Computed values

formula  space group  expt.  method  remark  energy of formation [eV per atom]
AuIn  P6_3/mmc  AuIn (phase not stated): formation enthalpy = -10.8 kcal/mol, or -0.234 eV/atom (298.15 K)  LDA  doubtful: it includes the strain energy of another functional's geometry  -0.17
Sb4SiSe4S4  Imm2  -  r2SCAN  -  -0.34